DFT results

* AgGaTe2 [No. 156]: DFT-HSE06 calculated bandgap energy 0.0 eV; vs observed: AgGaTe2 (chalcopyrite, I-42d): band gap = 1.32 eV (direct)